Calculated properties

In6NP3Sb2 in P3m1, -1.6% uniaxial strain along [1-100]
functional: r2SCAN
total energy per atom referenced to zero strain: 1.316 meV/atom
stress along the uniaxial loading direction (positive for tension): -1.001 GPa

Ag9InSnBi in Amm2, +1.5% uniaxial strain along [100]
functional: MACE-MPA-0 (machine-learned potential)
total energy per atom referenced to zero strain: 0.399 meV/atom
stress along the uniaxial loading direction (positive for tension): 0.440 GPa

Mg4GeSiO8 in P3m1, trigonal, +3% biaxial strain parallel to (0001)
functional: rigid-ion Morse (force field)
total energy per atom referenced to zero strain: 11.23 meV/atom
avg. in-plane stress (+ = tension): 5.038 GPa

RbAgGeF6 in P3m1, trigonal, uniaxial strain ε = -0.8% along [0001]
functional: PBE
total energy per atom referenced to zero strain: 0.044 meV/atom
stress along the uniaxial loading direction (positive for tension): -0.138 GPa